DFT results

Ag1 Al1 Ca2 in P2_1/m by r2SCAN => elastic constant (C44) 25.3 GPa, elastic constant (C55) 12.9 GPa, elastic constant (C66) 14.6 GPa, elastic constant (C15) 2.9 GPa, elastic constant (C25) -0.4 GPa, elastic constant (C35) -6.8 GPa
LiUO2(PO4)·4H2O in P4/n by r2SCAN+rVV10 => electron density of states mass 43 m_e, effective density of conduction states at 300 K 7.1e+21 per cm³, distance to the next conduction band 0.00 eV, hole mass 9.8 m_e, hole density of states mass 15 m_e, effective density of valence states at 300 K 1.5e+21 per cm³
Cr1 Ti1 in P6_3/mmc by r2SCAN => permittivity at 633 nm (ε1) 4.6, permittivity at 633 nm (ε2) 28
Li2PaPuCl8 in P-1 by r2SCAN+U => magnetisation 0.23 T, spin polarisation at Fermi level 100 %